{"formula": "the gas-phase reaction Nb((CH3)3CN)(N(CH3)2)3 → Nb((CH3)3CN)(N(CH3)2)2 + N(CH3)2", "xc": "a collision-limit estimate on PBE0-D3(BJ) with Lindemann falloff", "remark": "not checked against measurements", "log10 of an upper bound on the rate constant in s⁻¹ (300 °C, in 100 Pa of N2)": -10.4}
{"formula": "splitting of a free GeBrI3 molecule into neutral GeBrI2 and I fragments", "xc": "B2GP-PLYP-D3(BJ)//ωB97X-D3(BJ)", "remark": "not checked against measurements", "bond dissociation energy at 0 K [eV]": 2.37}
{"formula": "clean Si(001)-2×1, with one Sn atom just under the site", "case": "reaction Si2H6(g) → Si2H5* + H* (dissociative adsorption) at the two atoms of one dimer (bare Si and bare Si), 2.36 nm² cell", "xc": "RPBE//r²SCAN+rVV10", "remark": "not checked against measurements", "adsorption energy before reaction (negative if bound) [eV]": 0.18, "reaction energy (from the separated reactants to the product) [eV]": -1.58}
{"formula": "bare Ge(100) in the p(2×2) buckled-dimer reconstruction relative to OH-terminated amorphous SiO2 (4.1 groups/nm²)", "case": "initial uptake of PH3 with no inhibitor, precursor at 10 Pa", "xc": "transition-state theory on rev-vdW-DF2//r²SCAN+rVV10 (no better than guessing on published processes)", "remark": "this method missed its lab check on sticking probabilities; first steps on ideal surfaces, not a film's selectivity; one patch of a glass that a learned potential made; the limits are for a further step that takes 1 s or no time; the slab has a lower form; this approach missed its lab check on selectivity; uptake on bare Ge may be too low", "lower limit of log10 of the uptake rate on bare Ge over that on SiO2 (400 °C)": 8.9, "lower limit of log10 of the uptake rate on bare Ge over that on SiO2 (500 °C)": 6.1, "lower limit of log10 of the uptake rate on bare Ge over that on SiO2 (600 °C)": 3.9, "upper limit of log10 of the uptake rate on bare Ge over that on SiO2 (400 °C)": 19.5, "upper limit of log10 of the uptake rate on bare Ge over that on SiO2 (500 °C)": 17.1, "upper limit of log10 of the uptake rate on bare Ge over that on SiO2 (600 °C)": 15.2}
{"formula": "H-covered In0.5Ga0.5P(001)-2×2", "case": "band of the P-H stretch of PH bonded to Ga, In and P (one mode per cell) at the reacting site before the step PH3(g) + H* → PH2* + H2(g) (at a surface P atom; with one H on each dimer), 1.3 nm² cell", "xc": "DFT (PBEsol)", "harmonic wavenumber [cm-1]": 2325}
{"formula": "MgCp2 adsorbed on hydroxylated bixbyite Y2O3(111), with 3.1 bridging OH per nm²", "case": "coverage 0.52 per nm², intact", "xc": "rev-vdW-DF2//r²SCAN+rVV10", "remark": "not checked against measurements; partly dissociated, with a bond stretched by over 18%", "adsorption energy (negative if bound) [eV]": -1.57}
{"formula": "asymmetric Σ17 (1 -5 5)/(-7 -1 1) boundary between fluorite CoSi2 grains misoriented by 61.9° with carbon in interstitial boundary sites", "case": "site ranked 2 of 107 from the most stable by a learned potential, 0.99 solute atoms per nm²", "xc": "PBEsol + Landauer transport", "remark": "the same calculation in r2SCAN missed its lab check on pure metals' clean boundaries; may depend on the cell's size; may not be converged", "specific resistance added to the clean boundary's [fΩ m²]": -0.26, "specific resistance [fΩ m²]": 2.60, "mean electron reflection probability (incident from the (1 -5 5) grain) [%]": 67.7, "mean electron reflection probability (incident from the (-7 -1 1) grain) [%]": 67.5, "Landauer conductance per area [×10¹⁵ S/m²]": 0.2604}
{"formula": "SiCl2N(C(CH3)(NCH3))(CH3) adsorbed on Ru/Si-terminated CsCl-type RuSi(110)", "xc": "rev-vdW-DF2", "shortest bond from adsorbate N to surface Si [Å]": 1.89, "shortest bond from adsorbate Si to surface Ru [Å]": 2.33, "longest C-N bond length within the adsorbate [Å]": 1.47, "C-C bond length within the adsorbate [Å]": 1.50, "N-Si bond length within the adsorbate [Å]": 1.85, "Si-Cl bond length within the adsorbate [Å]": 2.12}
{"formula": "CHCCHCHC on the Si-terminated (021) facet of TiSi2 in the C49 structure (axis convention a < c < b)", "xc": "rev-vdW-DF2", "net Bader charge on the adsorbate [e]": -3.35, "work function change on adsorption (one adsorbate per 1.36 nm²) [eV]": -0.35, "highest harmonic wavenumber of the adsorbate [cm-1]": 3059}
{"formula": "amorphous Al2O3 with 7.2 OH per nm²", "case": "bis(tert-butylimido)bis(dimethylamido)molybdenum adsorbed on a full inhibitor layer of bis(dimethylamino)dimethylsilane (bound by SiMe2(NMe2)2 + H* → SiC4H12N* + C2H7N; 1.8 per nm²), less one molecule per cell,, 1.11 nm² cell", "xc": "r²SCAN+rVV10", "remark": "not checked against measurements; crowded by its periodic images; it binds more strongly between the inhibitors; one patch of a glass that a learned potential made; the slab has a lower form", "molecular adsorption energy (negative if bound) [eV]": -1.25}
{"formula": "quartz (SiO2)", "sg": "P3221", "case": "oxygen-tin pair (O_i–Sn_Si), charge +2, spin 1, about C1 symmetry, nucleus: O with 2 Si at 1.57 to 1.65 Å, 3.43 Å from the atom with the most spin", "xc": "r²SCAN on HSE06 geometries", "remark": "in a test radical the isotropic part was over 25% off the all-electron value", "isotropic ¹⁷O hyperfine coupling a [MHz]": -4.63, "axial ¹⁷O hyperfine coupling b (A∥ = a + 2b) [MHz]": -1.96}
{"formula": "amorphous InGaZnO4", "case": "Ga atom (neighbours O at 1.82, 1.88 and 1.88 Å; nearest metal Zn at 2.84 Å; 1.64 Å from the defect) with the most spin in its sphere at an O vacancy (charge +1; the missing O was bonded to 1 Ga and 3 Zn; nearest metals Ga at 1.6 Å, Zn at 2.0 Å, Zn at 2.7 Å, Zn at 2.8 Å and Ga at 3.6 Å)", "xc": "LAK on r²SCAN geometries", "remark": "a learned potential made the glass; this form is never the stable one in HSE06", "net s spin on the atom (in its PAW sphere) [electrons]": 0.107, "net p spin on the atom (in its PAW sphere) [electrons]": 0.125, "net d spin on the atom (in its PAW sphere) [electrons]": 0.001}
{"formula": "(Mg, Si)-codoped w-GaN with Mg on 4.17% and Si on 4.17% of cation sites", "case": "stress-free, one quasi-random Ga44Mg2Si2N48 cell, uniform polarization reversal through the layered hexagonal structure", "xc": "r²SCAN+rVV10", "remark": "this method missed its lab check; real films switch at far lower fields", "intrinsic coercive field from the path's steepest slope (forward) [MV/cm]": 42.2, "intrinsic coercive field from the path's steepest slope (backward) [MV/cm]": 42.7}
{"formula": "Rh(CH2CHCH2)(CO)2 adsorbed on the Al/Rh termination of RhAl(110)", "xc": "r²SCAN+rVV10//rev-vdW-DF2", "remark": "the same calculation in rev-vdW-DF2 missed its lab check on binding energies", "harmonic free energy of adsorption at 10 Pa (200 °C) [eV]": -1.86, "harmonic free energy of adsorption at 10 Pa (300 °C) [eV]": -1.57, "harmonic free energy of adsorption at 10 Pa (400 °C) [eV]": -1.27}
{"formula": "bare cubic TaN(100), distorted", "case": "C atom (bonded to H and 2 O, and to N of the surface) of intact adsorbed HCOOH, coverage 0.65 per nm²", "xc": "r²SCAN ΔSCF on r²SCAN+rVV10 geometries", "remark": "its lab check passed, but had no case like this; the thin slab distorts; the surface is metastable, as it has a lower form; the slab is probably too thin, so it may be 0.4 eV off; at best metastable, as a reacted form is lower", "core-level C 1s binding energy (from the Fermi level, calibrated to one measured line) [eV]": 288.78}
{"formula": "wurtzite GaN", "case": "gallium-site cadmium (Cd_Ga), in its lowest form at each charge", "xc": "r2SCAN meta-GGA", "remark": "not checked against measurements", "relaxation volume (charge -1, Fermi level at the valence band top) [Å³]": 8.5, "relaxation volume (charge -1, Fermi level at the conduction band bottom) [Å³]": 2.8, "slope of the formation energy with tensile biaxial strain in the (001) plane (charge -1, Fermi level at the valence band top) [meV/%]": -134, "slope of the formation energy with tensile strain under uniaxial stress along [100] (charge -1, Fermi level at the valence band top) [meV/%]": -45}
{"formula": "hydroxylated (111) face of MgO with chlorine in place of 9.8 of the original 13.1 bridge-bonded OH groups per square nanometer", "case": "reaction OH(surface) + HCl(g) → Cl(surface) + H2O(g), 0.92 nm² cell", "xc": "rev-vdW-DF2//r²SCAN+rVV10", "remark": "not checked against measurements; a rebuilt layer, which a real surface needn't reach; this coverage is unstable against its neighbours, or a lower structure was missed", "mean reaction energy (from zero up to this coverage) [eV]": 0.34, "mean reaction energy (from 6.6 per nm² up to this coverage) [eV]": 0.65}
{"formula": "Ga-Sb hydrolysis step in acidic wet etching of GaSb (modeled by the GaCl2(H2O)-SbH2 cluster) with aqueous H3O⁺", "case": "3 further explicit waters, etchant at 1 mol/L, hydrolysis", "xc": "PBE0-D3(BJ)/SMD//B3LYP-D4", "remark": "this method missed its lab check; the metal has fewer neighbors than in many solids, so may react far more easily than its film; the metal may hold too few waters; ωB97M-V's barriers on metals are below measured ones", "Gibbs energy barrier at 25 °C (largest rise from the reactants or any minimum reached first) [kJ/mol]": 78.0, "log10 of the Eyring rate per bond in s⁻¹ (25 °C, 1 mol/L of etchant)": -0.9}
{"formula": "H3O⁺-assisted cleavage of the Si–O bond by HF in water for the Si(OH)3-OSiF3 cluster model of SiO2", "case": "3 further explicit waters, etchant at 1 mol/L, its parts already together, associative path", "xc": "PBE0-D3(BJ)/SMD//B3LYP-D4", "remark": "this method missed its lab check", "Gibbs energy of the reactant complex relative to the separated reactants (25 °C) [kJ/mol]": 24.2, "Gibbs energy of the first transition state relative to the separated reactants (Si-F forms and H transfer, 25 °C) [kJ/mol]": 50.2, "Gibbs energy of the intermediate relative to the separated reactants (adduct, 25 °C) [kJ/mol]": 25.4, "Gibbs energy of the second transition state relative to the separated reactants (Si-O breaks and H transfer, 25 °C) [kJ/mol]": 44.3, "Gibbs energy of the product complex relative to the separated reactants (25 °C) [kJ/mol]": 15.3}
{"formula": "gaseous BCl(OMe)⁻", "case": "anion of: chloro(methoxo)boron", "xc": "ωB97M-V//ωB97X-D3(BJ)", "ground-state spin multiplicity": 1}
{"formula": "tetragonal Mg2Ir5GaB2", "sg": "P4/mbm", "case": "r2SCAN structure", "xc": "PBEsol + Boltzmann transport with a constant relaxation time", "remark": "the same calculation in r2SCAN missed its lab check on Hall coefficients for a constant mean free path", "ordinary weak-field Hall coefficient at 295 K (negative if electron-like) (field along a) [×10⁻¹⁰ m³/C]": 2.65, "ordinary weak-field Hall coefficient at 295 K (negative if electron-like) (field along c) [×10⁻¹⁰ m³/C]": 3.97, "ordinary weak-field Hall coefficient at 295 K (negative if electron-like) (averaged over directions) [×10⁻¹⁰ m³/C]": 3.09}
{"formula": "hydrogen-terminated Si(001)-2×1 surface", "case": "reaction Si2H6(g) + H* → SiH3* + SiH4(g) (exchange with a surface group; the molecule's Si atom gives one of its own H atoms to the leaving group, and takes the surface's) at a surface Ge atom next to Si, 2.36 nm² cell", "xc": "transition-state theory on r²SCAN+rVV10", "remark": "not checked against measurements; a higher saddle may lie on the way", "log10 of the rate constant of crossing the barrier in s⁻¹ (from the adsorbed state, 800 °C)": 4.5}
{"formula": "reaction Al(CH3)2* + CuCl* → Al(CH3)2Cl* + Cu* on Cu(111)", "xc": "RPBE//rev-vdW-DF2", "remark": "this method puts whole depositions too far uphill", "reaction energy (each species adsorbed separately) [eV]": -0.10}
{"formula": "missing oxygen atom in amorphous Ga-Zn oxide with an Ga-to-Zn atomic ratio of 1:5", "case": "150-atom sample no. 4, Fermi level at the conduction band minimum, against ½O2", "xc": "HISS", "remark": "a learned potential made the glass; not checked against measurements", "formation energy at the most stable site (charge +2) [eV]": 4.05, "formation energy at the most stable site (charge 0) [eV]": 3.22}